Simulation summary

We ran ωB97X-D3(BJ) on the homogeneous gas-phase protolytic reaction between RuHCl3 and H2 producing RuH2Cl2 and HCl and found that its d(Ru–H) of the new bond in the first product is 1.54 Å, its Mayer bond order of the first product's new ruthenium–hydrogen bond is 0.95, its q_Hirshfeld(Ru) in product 1 is 0.44 e, its length of the newly formed H–Cl bond in the second product is 1.28 Å and its Mayer bond index for the H-Cl bond formed in the second product is 0.99.